| Compound | Functional | Remark | Harmonic Gibbs free energy of adsorption at 10 Pa and 200 °C [eV] | Harmonic Gibbs free energy of adsorption at 10 Pa and 300 °C [eV] | Harmonic Gibbs free energy of adsorption at 10 Pa and 400 °C [eV] |
|---|---|---|---|---|---|
| adsorbed NH$_{3}$ on Si-terminated tetragonal MoSi$_{2}$(112) | rev-vdW-DF2 | this method missed its lab check on binding energies | 0.21 | 0.43 | 0.64 |